Computed values

compound  symmetry  case  theory  calculated band gap [eV]
(100) tetragonal NiNb₈ surface  No. 139  19.1 Å slab  HISS  0.00